Calculated properties

Within HSE06 on r2SCAN geometries, a Zn atom (bonded to 4 O and 1 H; to 4 O without the defect; 2.10 Å from the defect) at interstitial H (charge -1; as H on metal; nearest metals Zn at 1.7 Å, In at 2.0 Å, Zn at 2.1 Å, Ga at 2.7 Å and Ga at 3.4 Å) in amorphous InGaZnO4 (cooled at 270 K/ps) (remark: such values missed their lab check; a learned potential made the glass; usually not the lowest form at this charge) is found to have a zinc-67 quadrupolar coupling C_Q of -24.3 MHz.